{"formula": "rhombohedral AuAg", "sg": "R-3m, #166", "xc": "BEEF-vdW", "K0 [GPa]": 96}
{"formula": "monoclinic CrF5", "sg": "C2/m, #12", "case": "constrained to the MoF5 lattice", "xc": "rev-vdW-DF2", "largest single-site spin moment (m_max) [μ_B]": 0.949}
{"formula": "MgHg2Se3", "sg": "P-3m1", "xc": "GGA-PBEsol", "theoretical band gap Eg [eV]": 0.00}
{"formula": "Co3FeSe4S4", "sg": "C2/m", "xc": "HSE", "theoretical band gap Eg [eV]": 0.00}